Simulation summary

Q: What does HSE06-D3(BJ)//r2SCAN+rVV10 with a CCSD(T) cluster correction give for the etch step (*Si)2(*SiH)SiH + Cl2(g) → (*Si)2SiHCl + *SiHCl (Cl2 breaking the Si-Si dimer bond) on Si(100)-(2×1), with one H on each dimer atom (1.18 nm² cell) (remark: not checked against measurements)?
A: The reactant adsorption energy before reaction (negative means binding) is -0.20 eV and the E(product) − E(separated reactants) is -3.52 eV.

Task: estimate the HSE06-D3(BJ)//r2SCAN+rVV10 result for the etch step (*O)3SnF + HCl(g) → (*O)2SnClF···*OH (HCl adding across the Sn-O back bond; Sn in place of the reacting Si atom) on single-silanol-terminated (101) surface of α-cristobalite SiO2 with a hydroxyl density of 4.9 nm⁻² (1.63 nm² slab model) (remark: not checked against measurements).
Answer: E_ads of the reactant (negative if bound) -0.49 eV, E(product) − E(separated reactants) -1.03 eV and ΔE_rxn (separated reactants → product, best site found) -1.20 eV